Computed values

At the DFT (r2SCAN) level, LaPd2Al8 in C2/m shows a magnitude of C_Q(Pd) of 21.9 MHz and a highest nuclear quadrupole resonance frequency of palladium of 5.82 MHz.
At the DFT (r2SCAN) level, HfZr2Ni4Bi2Sb2 in #121 shows a magnitude of C_Q(Zr) of 2.92 MHz, a highest nuclear quadrupole resonance frequency of zirconium of 0.877 MHz, a Ni-site V_zz of -3.06 ×10²¹ V/m², an EFG asymmetry parameter η at the Ni site of 0.31, a magnitude of C_Q(Ni) of 12.0 MHz and a highest nuclear quadrupole resonance frequency of nickel of 6.09 MHz.
According to DFT (r2SCAN), Ca2Pt3Zn in #166 has a magnitude of C_Q(Zn) of 21.9 MHz and a highest nuclear quadrupole resonance frequency of zinc of 6.56 MHz.
According to r2SCAN+rVV10, Cs2BaSn2Se4 in #12 has a magnitude of C_Q(Ba) of 47.5 MHz, a highest nuclear quadrupole resonance frequency of barium of 24.1 MHz, a Sn-site V_zz of -12.3 ×10²¹ V/m² and an EFG asymmetry parameter η at the Sn site of 0.15.
According to DFT (r2SCAN), CuZn2AlS4 in #121 has a magnitude of C_Q(Zn) of 0.938 MHz, a highest nuclear quadrupole resonance frequency of zinc of 0.281 MHz, an Al-site V_zz of -0.13 ×10²¹ V/m², an EFG asymmetry parameter η at the Al site of 0.00, a magnitude of C_Q(Al) of 0.460 MHz and a highest nuclear quadrupole resonance frequency of aluminum of 0.138 MHz.
According to DFT (r2SCAN), CaCuAgSi2 in #119 has a magnitude of C_Q(Cu) of 2.56 MHz, a highest nuclear quadrupole resonance frequency of copper of 1.28 MHz, an Ag-site V_zz of -1.20 ×10²¹ V/m², an EFG asymmetry parameter η at the Ag site of 0.00, a Si-site V_zz of 0.25 ×10²¹ V/m² and an EFG asymmetry parameter η at the Si site of 0.59.
According to DFT (r2SCAN), Tl2PbCr2O8 in R-3m has a magnitude of C_Q(Cr) of 3.08 MHz and a highest nuclear quadrupole resonance frequency of chromium of 1.54 MHz.
According to DFT (r2SCAN), MgZr3Al in #63 has a magnitude of C_Q(Al) of 4.52 MHz and a highest nuclear quadrupole resonance frequency of aluminum of 1.24 MHz.
According to DFT (r2SCAN), Ti6ON in #163 has a magnitude of C_Q(O) of 0.191 MHz, a highest nuclear quadrupole resonance frequency of oxygen of 0.057 MHz, a N-site V_zz of -0.41 ×10²¹ V/m², an EFG asymmetry parameter η at the N site of 0.00, a magnitude of C_Q(N) of 0.204 MHz and a highest nuclear quadrupole resonance frequency of nitrogen of 0.153 MHz.
According to DFT (r2SCAN), Ti2Ir5Ge in #55 has a magnitude of C_Q(Ge) of 29.2 MHz and a highest nuclear quadrupole resonance frequency of germanium of 4.51 MHz.
At the r2SCAN+rVV10 level, NbS2 (niobium disulfide) in #187 shows a magnitude of C_Q(S) of 6.49 MHz and a highest nuclear quadrupole resonance frequency of sulfur of 3.25 MHz.
According to DFT (r2SCAN), Sr2Pt4CuGe3 in #115 has a magnitude of C_Q(Cu) of 5.18 MHz and a highest nuclear quadrupole resonance frequency of copper of 2.59 MHz.